{"formula": "LiTaO3", "sg": "R3c", "case": "LiNbO3-type structure, in shear on (0001) along [2-1-10], other stresses relaxed", "xc": "r²SCAN", "Ta-O bond length (most elongated bond of this type) under a shear strain of 14% [Å]": 2.427, "Ta-O bond length (most elongated bond of this type) under a shear strain of 15.8% [Å]": 2.511, "Ta-O bond length (most elongated bond of this type) under a shear strain of 17.5% [Å]": 2.606}